* MoSi2 (I4/mmm, tetragonal), (001) cleavage through a layer of substitutional Sc on Mo sites, C11b structure, 2.44 Sc per nm² or 1 per 4 primitive cells of the plane, neutral cell, cut between atomic planes 1.33 Å apart, with Si outermost on both sides: RPBE on rescaled r2SCAN geometries (remark: not checked against measurements) change in relaxed work of separation per Sc atom (bulk-to-surface segregation energy, negative if embrittling) -1.90 eV, relative change in relaxed work of separation with respect to the pure crystal -16.8 %, ideal work of separation to form two relaxed surfaces 3.61 J/m^2